Calculated properties

## bixbyite indium sesquioxide, yttrium atom occupying an indium lattice site, in its lowest form at each charge
DD-r²SCAN results
remark: not checked against measurements
E(+/0) - E_VBM: 0.58 eV
linear pressure coefficient of ε(+1/0) − E_VBM: -13 meV/GPa
linear pressure coefficient of E_CBM − ε(+1/0): 49 meV/GPa

## clean CoSi₂(111) surface with Si–Co–Si trilayer termination, Cl atom (in Cl3Ti; bonded to Ti) of reacted TiCl4 (split into Cl3Ti (on Co and Si) and Cl (on Co and Si)), coverage 0.91 per nm²
PBEsol ΔSCF on r²SCAN+rVV10 geometries results
remark: not checked against measurements; other products may be lower
ΔBE(Cl 2p3/2) vs. Cl bonded to Ti in TiCl₄(g) (adsorbate-free surface work function Φ added): -2.97 eV

## gas-phase dissociative ionization e⁻ + GaCl2(StBu) → GaCl(StBu)⁺ + Cl + 2 e⁻
B2GP-PLYP-D3(BJ)//ωB97X-D3(BJ) results
remark: not checked against measurements
thermochemical threshold at 0 K: 11.17 eV

## SiH adlayer on the Mo/Si-terminated (110) surface of tetragonal MoSi₂, 1.25 nm² cell
rev-vdW-DF2 results
work function at a coverage of 0.8 per nm²: 4.48 eV
mean Bader partial charge summed over each adsorbate, at 0.8 adsorbates per square nanometer: -0.29 e
work function at a coverage of 2.4 per nm²: 4.59 eV
mean Bader partial charge summed over each adsorbate, at 2.4 adsorbates per square nanometer: -0.11 e
work function at a coverage of 5.6 per nm²: 4.62 eV
mean Bader partial charge summed over each adsorbate, at 5.6 adsorbates per square nanometer: -0.09 e

## monoclinic HfO2 (P21/c), interstitial Be, in the lowest form on its migration path
DFT (r2SCAN) results
remark: a rival form or path lies close; not checked against measurements
relaxation volume for q = +2, EF at the VBM: 0.5 Å^3
relaxation volume ΔV_rel of the +2 charge state, Fermi energy at the conduction band edge: 2.2 Å^3

## MoOCl₄_ads → MoOCl₃_ads + Cl_ads on silicon-terminated Mo₃Si(110)
RPBE//rev-vdW-DF2 results
remark: this method puts whole depositions too far uphill
energy change of the surface reaction, each species adsorbed on its own: -0.20 eV

## gas-phase reaction HfCpCl3 + Si(CH3)(OSiH3)3 → Hf(CH3)CpCl2 + SiCl(OSiH3)3, second reactant: a molecular model of a methyl; surface modeled: a low-k organosilicate
transition-state theory with Eckart tunneling on PBE0-D3(BJ)//ωB97X-D3(BJ) results
remark: not checked against measurements; another of the model's groups binds in the highest saddle, which may lie too low
log10 k_HPL at 100 °C (k in cm³/molecule/s): -41.0
log10 k_HPL at 200 °C (k in cm³/molecule/s): -36.2
log10 k_HPL at 300 °C (k in cm³/molecule/s): -33.0
log10 k_HPL at 400 °C (k in cm³/molecule/s): -30.7

## clean amorphous InGaZnO₄, C atom (in C6H15O3Si; bonded to 3 H and C; one of 3 alike) of reacted Si(OEt)4 (split into C6H15O3Si (on O and Zn) and C2H5O (on Zn)), coverage 0.86 per nm²
r²SCAN ΔSCF on r²SCAN+rVV10 geometries results
remark: its lab check passed, but had no case like this; one small patch, and a learned potential made the glass; other products may be lower
carbon 1s ionisation energy referred to the adsorbate-free surface's vacuum level after calibration against a single measured line: 290.48 eV

## SiO₂(101) in the α-cristobalite phase functionalized with Si-H groups at 4.9 nm⁻², 1.63 nm² cell
r²SCAN+rVV10 results
absolute energy of the slab's highest occupied level (vs. vacuum): -8.14 eV
conduction band minimum of the slab relative to vacuum: -0.74 eV

## a-InGaZnO (In:Ga:Zn = 10:1:1), O atom (bonded to 3 In and 1 Ga at 1.99 to 2.46 Å), defect-free, quenched sample 3
r²SCAN with semicore states results
remark: such values missed their lab check; a learned potential made the glass
¹⁷O quadrupolar coupling constant C_Q: 1.21 MHz

## Ta at the (11-22)[1-100] symmetric tilt grain boundary in hcp Ru, most stable site, one solute atom per 0.95 nm²
DFT (r2SCAN) results
d_min(Ta-Ru) at the Ta solute: 2.67 Å
QTAIM charge of the Ta solute: 1.41 e
volume of the Voronoi polyhedron around the Ta solute: 14.8 Å^3

## TS3 for Si–Ge bond cleavage in SiH(OH)₂-GeH₃ (SiGe cluster model) by aqueous HF₂⁻, 3 further explicit waters, etchant at 1 mol/L, associative path; at this point: 3 H transfers
ωB97M-V/SMD//B3LYP-D4 results
IAO-derived charge of the silicon center: 1.70 e
net atomic charge of the leaving Ge from IAO population analysis: -0.09 e

## dipolar dissociation (DD) channel e⁻ + RuO₂F₂ → O⁻ + [RuOF₂]⁺ + e⁻ (gas phase)
r²SCAN-D4//ωB97X-D3(BJ) results
remark: not checked against measurements; a ground state's spin is unsure
thermochemical threshold at 0 K: 12.87 eV

## clean m-ZrO₂(1̄11), reaction Zr* + H(Me2amd)(g) → Zr(Me2amd)* + H* (on O) (Me2amd = N,N'-dimethylacetamidinate) at a top Zr atom (originally bonded to 6 O), 1.33 nm² cell
HSE06-D3(BJ)//r²SCAN+rVV10 results
remark: not checked against measurements
reaction energy for uptake of the ligand: -2.11 eV

## pristine (100) surface of TiN, bis(cyclopentadienyl)dihydridomolybdenum adsorbed on a full inhibitor layer of acetic acid (bound by AcOH → C2H3O2* + ½ H2; 5.6 per nm²), 1.78 nm² cell
transition-state theory on optB88-vdW//r²SCAN+rVV10 results
remark: not checked against measurements; with estimated vibrations
Arrhenius activation energy of molecular desorption at 250 °C: 0.53 eV
log10 of the first-order rate constant for molecular desorption in s⁻¹ at 150 °C: 10.7
log10 of the first-order rate constant for molecular desorption in s⁻¹ at 250 °C: 11.9
log10 of the first-order rate constant for molecular desorption in s⁻¹ at 350 °C: 12.7

## CH₃CH* → CH₂CH* + H* on Cu(111)
rev-vdW-DF2 results
remark: not checked against measurements
energy change of the surface reaction, each species adsorbed on its own: 0.13 eV